compound  system  functional  remark  log10 of the defect's diffusivity in cm²/s (charge +2, at 100 °C)  log10 of the defect's diffusivity in cm²/s (charge +2, at 200 °C)  log10 of the defect's diffusivity in cm²/s (charge +2, at 300 °C)
oxygen vacancy in amorphous InGaZnO4 (cooling rate 270 K/ps)  sample #2, 168 atoms  r²SCAN + transition-state theory  a learned potential made the glass; not checked against measurements; corrected for the glass's own relaxation  -18.3  -14.5  -12.1